Simulation summary

## InAsO4 (indium arsenate) in No. 141
GAM results
harmonic mean of the directional hole effective masses: 2.940 m0

## Ba2CuAgAs2 in No. 38
DFT-r2SCAN results
computed band-gap energy: 0.15 eV

## ScAg2Zn in No. 99, (110) surface, 7.0 Å film
DFT-PBEsol results
workfunction: 3.94 eV

## LaNb2Al4 in No. 139, (100) surface, 7.0 Å film
DFT-PBEsol results
DOS within ~0.2 eV of EF: 0.801 states/eV per atom

## RhZn8 in I4/mmm
r2SCAN-L results
remark: doubtful: it includes the strain energy of another functional's geometry
formation enthalpy: -0.12 eV atom⁻¹

## MnSnSb2O8 in No. 65
DFT-r2SCAN results
remark: not the ground state
unit-cell edge length a: 6.580 Å
unit-cell parameter b: 6.854 Å
c-axis lattice parameter: 6.319 Å

## Pt3Al in I4/mcm, Ni substituting for Al, 12.5% Ni
HISS results
DOS within ~0.4 eV of EF: 0.536 states/eV per atom

## Zr2Ti4TaMoGe4 in No. 107
DFT-HSE06 results
DOS within ~0.4 eV of EF: 0.553 states/eV per atom
energy relative to the composition-weighted average of ZrTi2TaGe2 and ZrTi2MoGe2 in their P4mm forms: 7.692 meV/atom

## Zr5VRu4 in No. 123, (110) surface, 9.1 Å film
N12 results
remark: doubtful
total magnetic moment per atom: 0.02 μB per atom

## AuNbS3 in P21/m
rVV10 results
formation enthalpy: -0.71 eV atom⁻¹

## ordered FrCl0.25Br0.75 in No. 221
DFT-r2SCAN results
unit-cell edge length a: 7.404 Å

## Fe2Ni7 in No. 162, (0001) surface, 6.0 Å film
r2SCAN+rVV10 results
DOS within ~0.2 eV of EF: 0.922 states/eV per atom
spin polarization near the Fermi level: -70.36 %
largest on-site spin moment: 3.039 μB

## InGa2BP4 in No. 38
SevenNet-l3i5 (machine-learned potential) results
VRH shear modulus G: 26.72 GPa
Hill Young's modulus EH: 70.89 GPa
Poisson's ratio from the Hill-averaged bulk and shear moduli: 0.326
Vickers hardness (empirical model): 4.035 GPa
polycrystalline longitudinal sound velocity: 5.010 km s⁻¹
isotropic aggregate VS: 2.543 km s⁻¹

## Ra2MgF6 in No. 139, (100) surface, 8.2 Å film
DFT-PBEsol results
electron affinity χ: 1.47 eV

## MnNi3 in No. 194, cadmium at the manganese position, 1 in 6
DFT-HSE06 results
remark: doubtful: the cells may be in different spin or electronic states, so their differences needn't come from the stated change
energy of substitution: 0.85 eV

## MgZn3Se3Te in No. 156, antimony at the tellurium position, 1 in 4
HSEsol results
computed energy of the lowest unoccupied state relative to the highest occupied state: 0.000 eV

## HfZrNb2Sn2 in No. 107
DFT-r2SCAN results
unit-cell edge length a: 4.046 Å
c-axis lattice parameter: 15.43 Å

## Zr2VC in P63/mmc, (11-20) surface, 6.4 Å film
r2SCAN+D3(BJ)-ATM results
remark: doubtful
DOS within ~0.2 eV of EF: 0.597 states/eV per atom
spin polarization near the Fermi level: 26.47 %
largest on-site spin moment: 2.539 μB

## Zn7Se5Te2 in R3m, Cl substituting for Se (site 2 of 5), 1 in 15
DFT (LDA) results
remark: doubtful: it includes the strain energy of another functional's geometry
energy of substitution: 0.89 eV

## SrSc4Zn5 in No. 123, (101) surface, 10.0 Å film
DFT-HSE06 results
DOS within ~0.2 eV of EF: 0.629 states/eV per atom

## KAuSe in Cmcm, (010) surface, 12.2 Å film
HSE12s results
computed direct band gap: 2.787 eV

## Cd4ZnS4Te in No. 119, (100) surface, 8.3 Å film
DFT-r2SCAN results
surface energy per unit area: 0.38 J/m2

## CdZn2STe2 in No. 119, neutral cadmium-on-zinc antisite, 30-atom cell, from the pure elements
MACE-MPA-0 (machine-learned potential) results
ΔEf: 0.04 eV

## TaPd2Au6 in No. 12
MACE-MPA-0 (machine-learned potential) results
remark: without LO-TO splitting
ω_max(Γ): 154 cm⁻¹

## CoPd3Se6 in No. 148
DFT-PBEsol results
B0: 70 GPa

## YbNi2P2 in No. 139, (100) surface, 9.6 Å film
DFT-r2SCAN results
remark: doubtful
DOS within ~0.2 eV of EF: 1.216 states/eV per atom

## Zr3Se4 in No. 12, (110) surface, 10.4 Å film
DFT-PBEsol results
surface energy per unit area: 0.87 J/m2

## CaHfIr in No. 129, titanium at the hafnium position, 1 in 8
PET-OMAD-S (machine-learned potential) results
energy of substitution: 0.29 eV

## Y4Ru3Ni in No. 139
PET-OMat-S (machine-learned potential) results
lowest zone-center optical phonon frequency (negative if imaginary): 90.49 cm⁻¹

## Rh2MoO6 in No. 136, (001) surface, 13.5 Å film
PET-OMat-S (machine-learned potential) results
surface energy per unit area: 1.54 J/m2

## D022 tantalum trialuminide, tungsten at the tantalum position, 1 in 9
rev-vdW-DF2 results
remark: doubtful: it includes the strain energy of another functional's geometry
energy of substitution: 0.85 eV

## Mg2AgGaTe4 in I-42m, Al substituting for Ga, 1 in 4
DFT-r2SCAN results
energy of substitution: -0.46 eV